Compound & System & Theory & Remark & Result \\
\hline
unimolecular gas-phase decomposition of RuI$_{2}$(CO)$_{2}$ to RuI$_{2}$(CO) + CO & - & B2GP-PLYP-D3(BJ)//ωB97X-D3(BJ) & not checked against measurements & D_0 2.11 eV \\
aqueous [TeO2(OH)(H2O)]⁻ & seesaw, singlet & B3LYP-D4/C-PCM with 12 explicit outer waters & - & average tellurium–oxo bond length 1.890 Å; mean tellurium–oxygen distance for coordinated OH⁻ 2.010 Å; average Te–O distance to the coordinated water molecules 2.760 Å; average hydrogen-bond number ⟨N$_{HB}$⟩ (donor: solute, acceptor: outer waters) 2.5; ⟨n$_{HB}$⟩ accepted from outer-shell waters 7 \\
C$_{2}$H$_{5}$(ads) → CH$_{3}$CH(ads) + H(ads) on Al-terminated γ-TiAl(110) & - & optB88-vdW//rev-vdW-DF2 & the same calculation in rev-vdW-DF2 missed its lab check & E$_{TS}$ − E$_{IS}$, with the adsorbed reactant as initial state 0.87 eV \\
Si2N2O & recoiling O atom, sinoite structure, axes c < b < a, bonded to 2 Si, 200-atom cell at 0 K, kicked along [-0.25 0.08 -1], 75° from pointing at a bonded neighbour, on a line that passes 0.5 Å from the Si atom 4.8 Å ahead & r2SCAN molecular dynamics & not checked against measurements & stored energy of the relaxed damage for a recoil energy of 10.9 eV 7.25 eV; stored energy of the relaxed damage for a recoil energy of 11.9 eV 7.30 eV \\
Sb_W in free-standing monolayer 2H-WSe$_{2}$ & - & r2SCAN+rVV10 & a lower bound, as the guest's own compounds aren't counted; not checked against measurements & formation enthalpy of the neutral defect in the W-rich limit, with the Sb chemical potential set by solid Sb 4.64 eV; formation enthalpy of the neutral defect in the Se-rich limit, with the Sb chemical potential set by solid Sb 3.02 eV \\
Pt(111) slab, initially bare, with Cl surface coverage of 1.2 atoms per square nanometre & 0.80 nm² surface cell & r2SCAN+rVV10 & r2SCAN+rVV10's magnetism here may be an artefact & broken backbonds per supercell 0.0 \\
Al$_{2}$O$_{3}$ in non-crystalline form & one H2 molecule & transition-state theory on rev-vdW-DF2 on r2SCAN+rVV10 geometries & not checked against measurements; a learned potential made the glass; uncertain by an order of magnitude or more; a real film may be far more permeable & base-10 logarithm of the dilute-gas permeability P in mol/(m s Pa) at 25 °C, median across 5 cells -51.4; base-10 logarithm of the dilute-gas permeability P in mol/(m s Pa) at 200 °C, median across 5 cells -37.5; base-10 logarithm of the dilute-gas permeability P in mol/(m s Pa) at 400 °C, median across 5 cells -30.5 \\
one W atom filling a single Ir vacancy 0.3 Å beneath the Al/Ir-terminated (110) facet of IrAl & - & RPBE on rescaled rev-vdW-DF2 geometries & the same calculation in rev-vdW-DF2 missed its lab check on pure metals & formation energy of substitutional W on the Ir site (referenced to the elemental solids) 2.49 eV; ΔE$_{seg}$ (this site minus the equivalent site at 4.4 Å depth) -0.46 eV \\
gaseous HfCl4(CO) & name: carbonyltetrachlorohafnium & ωB97X-D3(BJ) & - & maximum Cl–Hf–Cl valence angle 116 ° \\
shandite-type Rh$_{3}$Pb$_{2}$S$_{2}$ & cell and coordinates from the r²SCAN meta-GGA & PBEsol + Boltzmann transport with a constant mean free path & not checked against measurements & three-axis-averaged transverse orbital Δρ/ρ(0) at Bℓ = 100 T nm (ℓ the mean free path) 1.8 %; three-axis-averaged transverse orbital Δρ/ρ(0) at Bℓ = 1000 T nm (ℓ the mean free path) 44 %; longitudinal orbital magnetoresistance Δρ/ρ at Bℓ = 100 T nm, averaged over three axes 1.3 %; longitudinal orbital magnetoresistance Δρ/ρ at Bℓ = 1000 T nm, averaged over three axes 29 % \\
am-InGaZnO$_{4}$ & Zn atom (neighbours O at 1.85, 1.86 and 2.04 Å; nearest metal Ga at 2.94 Å; 2.52 Å from the defect) at an O vacancy (charge +2; the missing O was bonded to 2 In, 1 Ga and 1 Zn; nearest metals Zn at 2.5 Å, In at 2.5 Å, Ga at 2.7 Å, In at 2.8 Å and Zn at 3.1 Å) & r²SCAN & not checked against measurements; a learned potential made the glass; without the cell's charged background, about 0.2 eV higher per unit of positive charge; with the core hole its sign may differ & Zn 1s XPS binding energy shift (initial-state approximation) referenced to the mean of all Zn sites in the defect-free film 0.67 eV; Zn 1s binding energy shift in the initial-state approximation, relative to the same atom without the defect 0.87 eV \\
a-HfO$_{2}$ (6.7 OH/nm²) & reaction O-H* + HfCl4 → O-HfCl3* + HCl at a full inhibitor layer of butylphosphonic acid (bound by BuPO3H2 + OH* → PC4H10O3* + H2O; 3.3 per nm²), 1.19 nm² supercell & r2SCAN+rVV10 & one patch of a glass that a learned potential made & Bader partial charge on the reacting O atom in the transition-state structure -1.33 e; Bader partial charge on the reacting H atom in the transition-state structure 0.38 e; Bader partial charge on the reacting Hf atom in the transition-state structure 2.57 e; Bader partial charge on the reacting Cl atom in the transition-state structure -0.37 e \\